First-principles data

Task: estimate the MS0 result for the (100) surface of PtSnS (space group Pca21) (15.3 Å film) (remark: doubtful: it includes the strain energy of another functional's geometry).
Answer: surface formation energy 1.1 J/m²

Q: What does r2SCAN+SOC give for the CaSn₂Te₃ (11-20) surface (space group P-3m1, #164) (6.7 Å thick) (remark: doubtful: it includes the strain energy of another functional's geometry)?
A: The surface formation energy is 0.5 J/m².

Task: estimate the PBEsol result for the CaPtPdGa₂ (100) surface (space group P4/nmm, #129) (6.1 Å thick).
Answer: surface formation energy 1.2 J/m²

Task: estimate the r2SCAN+SOC result for the InSnSb (11-20) surface (space group R3m, #160) (6.3 Å thick).
Answer: surface formation energy 0.3 J/m²

Task: estimate the HSE06 result for the (110) surface of MoPt2Ag (space group P4/mmm) (7.9 Å film) (remark: doubtful: it includes the strain energy of another functional's geometry).
Answer: surface formation energy 2.1 J/m²

Task: estimate the PBEsol result for the BaPdIn (001) surface (space group C2/m, #12) (5.7 Å thick).
Answer: surface formation energy 0.5 J/m²

Q: What does PBEsol give for the (11-20) surface of SrIrCoO6 (space group P312) (7.6 Å film) (remark: doubtful)?
A: The surface formation energy is 1.0 J/m².

Task: estimate the r2SCAN+rVV10 result for the Mg₃Rh₂NiIn₃ (10-10) surface (space group P-62m, #189) (6.5 Å thick).
Answer: surface formation energy 1.5 J/m²

Task: estimate the PBEsol result for the ScZrSi (100) surface (space group P4/nmm, #129) (16.0 Å thick).
Answer: surface formation energy 1.7 J/m²

Task: estimate the PBEsol result for the (001) surface of BaAgCrTe3 (space group P21/m) (9.5 Å film).
Answer: surface formation energy 0.4 J/m²

Task: estimate the r2SCAN+rVV10 result for the WO₂ (110) surface (space group Fm-3m, #225) (8.6 Å thick) (remark: doubtful: it includes the strain energy of another functional's geometry).
Answer: surface formation energy 1.6 J/m²

Q: What does PBEsol give for the (101) surface of Y5AuCu4 (space group P4/mmm) (10.2 Å film)?
A: The surface formation energy is 1.5 J/m².

Q: What does PBEsol give for the TeSe₅ (100) surface (space group C2, #5) (10.5 Å thick)?
A: The surface formation energy is 0.4 J/m².

Q: What does PBEsol give for the SrSbO₂Cl (100) surface (space group Cmcm, #63) (11.3 Å thick)?
A: The surface formation energy is 0.8 J/m².

Task: estimate the MACE-MPA-0 (machine-learned potential) result for the Sc₂PAs (11-20) surface (space group R-3m, #166) (5.6 Å thick).
Answer: surface formation energy 1.5 J/m²

Q: What does HSE06 give for the Bi₂O₂S (001) surface (space group Pnnm, #58) (5.7 Å thick)?
A: The surface formation energy is 0.8 J/m².

Task: estimate the r2SCAN+D3(BJ)-ATM+SOC result for the BaCa₂P₂ (10-11) surface (space group P-3m1, #164) (7.2 Å thick) (remark: doubtful: it includes the strain energy of another functional's geometry).
Answer: surface formation energy 0.6 J/m²

Q: What does PBEsol give for the (110) surface of ScRhCoIn (space group F-43m) (6.6 Å film)?
A: The surface formation energy is 1.7 J/m².

Q: What does r2SCAN+D3(BJ) give for the La₆ZnBi₂ (10-10) surface (space group P-62m, #189) (7.5 Å thick)?
A: The surface formation energy is 1.0 J/m².

Q: What does r2SCAN+rVV10 give for the Ga₃Al₂P₄Sb (010) surface (space group Imm2, #44) (5.9 Å thick)?
A: The surface formation energy is 1.0 J/m².

Task: estimate the PBEsol result for the (100) surface of Ru6Pt (space group C2/m) (13.3 Å film).
Answer: surface formation energy 3.1 J/m²

Q: What does HSE06 give for the ScGe₂ (100) surface (space group Cmcm, #63) (3.9 Å thick) (remark: doubtful: it includes the strain energy of another functional's geometry)?
A: The surface formation energy is 1.4 J/m².

Task: estimate the r2SCAN result for the NbRh₂Zn (100) surface (space group I4/mmm, #139) (6.1 Å thick).
Answer: surface formation energy 2.5 J/m²

Task: estimate the PET-MAD-S 1.6 (machine-learned potential) result for the Y₄Au₅In (110) surface (space group P4/mmm, #123) (5.0 Å thick).
Answer: surface formation energy 0.9 J/m²

Q: What does optB88-vdW give for the Co₂AgCu₂Al₅ (010) surface (space group Cm, #8) (8.0 Å thick) (remark: doubtful: it includes the strain energy of another functional's geometry)?
A: The surface formation energy is 1.6 J/m².

Q: What does BLYP give for the Nb₂Co₃Zn₂ (0001) surface (space group R-3m, #166) (19.0 Å thick) (remark: doubtful: it includes the strain energy of another functional's geometry)?
A: The surface formation energy is 0.9 J/m².

Q: What does rev-vdW-DF2 give for the Ti₂Nb₅Mo (100) surface (space group I4/mmm, #139) (4.6 Å thick) (remark: doubtful: it includes the strain energy of another functional's geometry)?
A: The surface formation energy is 2.3 J/m².

Task: estimate the PBEsol result for the (110) surface of TaNbSi (space group Fmmm) (8.8 Å film).
Answer: surface formation energy 2.7 J/m²

Task: estimate the r2SCAN result for the (010) surface of Y5HfP6 (space group C2/m) (11.7 Å film).
Answer: surface formation energy 1.5 J/m²

Task: estimate the MACE-MPA-0 (machine-learned potential) result for the zircon-type GdCrO₄ (110) surface (5.1 Å thick).
Answer: surface formation energy 0.7 J/m²

Task: estimate the HSE06 result for the (100) surface of ZrNiCuSi2 (space group I-4m2) (3.7 Å film) (remark: doubtful: it includes the strain energy of another functional's geometry).
Answer: surface formation energy 2.1 J/m²

Q: What does r2SCAN give for the SrIrNiZn (11-20) surface (space group R3m, #160) (4.2 Å thick)?
A: The surface formation energy is 1.3 J/m².